Simulation summary

compound; system; method; nuclear quadrupole coupling constant CQ of ⁷³Ge [MHz]; Voronoi spin population of the atom [electrons]
argutite (GeO2); Cd atom occupying a Ge lattice site (Cd_Ge), charge 0, spin 1, about D2h symmetry, nucleus: Ge with 6 O at 1.87 to 1.89 Å, 3.46 Å from the atom with the most spin, mean of 4 alike; r2SCAN on HSE06 geometries; 12.6; -0.002